Calculated properties

We ran scalar-relativistic CCSD(T) on an isolated pair of neutral Hg and Bi atoms (lowest electronic state found, relative to the separate atoms) (remark: not checked against measurements; lacks spin-orbit coupling, which matters here) and found that its E$_{int}$ at R = 2 Å is 6.275 eV, its E$_{int}$ at R = 2.2 Å is 2.764 eV, its E$_{int}$ at R = 2.4 Å is 1.359 eV, its E$_{int}$ at R = 2.6 Å is 0.587 eV, its E$_{int}$ at R = 2.8 Å is 0.228 eV and its E$_{int}$ at R = 3 Å is 0.072 eV.

We ran LAK on r2SCAN geometries on a Zn atom (bonded to 4 O; to 3 O without the defect; 2.45 Å from the defect) at interstitial H (charge -1; as a hydroxyl; nearest metals Zn at 2.4 Å, In at 2.7 Å, Ga at 3.0 Å, Zn at 3.4 Å and Zn at 4.0 Å) in amorphous InGaZnO4 of low density (4.75 g/cm³) (remark: such values missed their lab check; a learned potential made the glass; metals trap two of the electrons, and in HSE06 such forms are almost never as stable as charge +1; includes a lasting rearrangement of the glass) and found that its ⁶⁷Zn quadrupolar coupling constant C_Q is 46.6 MHz.